{"compound": "Rb4SSe", "space_group": "P4/mmm", "system": "+0.5% biaxial strain in the (001) plane", "method": "DFT-r2SCAN", "theoretical E_gap [eV]": 2.2}